Computed values

r2SCAN+rVV10//rev-vdW-DF2 run on CH3CH2OH on N(CH3)2/Mo(110) at a precoverage of 4.5 N(CH3)2/nm², 1.12 nm² cell (remark: the same calculation in rev-vdW-DF2 missed its lab check on clean surfaces; the layer rearranges into a higher form than its reference, and a lower one may exist; it binds differently on the clean surface) finished: change in adsorption energy from the clean surface (positive if weaker) = 0.71 eV
r2SCAN+rVV10//rev-vdW-DF2 run on atomic H adsorbed on Ru(10-15) precovered with 1.2 dmbd per nm², 1.69 nm² cell, dmbd: 2,3-dimethylbutadiene (remark: the same calculation in rev-vdW-DF2 missed its lab check on clean surfaces; the clean surface's cell may differ in width) finished: change in adsorption energy from the clean surface (positive if weaker) = -0.02 eV